r2SCAN with semicore states gives an O atom (bonded to 1 In and 3 Zn at 1.95 to 2.12 Å) in amorphous InGaZnO4 (cooled at 270 K/ps) (defect-free, quenched sample 7) (remark: such values missed their lab check; a learned potential made the glass) a quadrupole coupling C_Q of ¹⁷O of 3.77 MHz.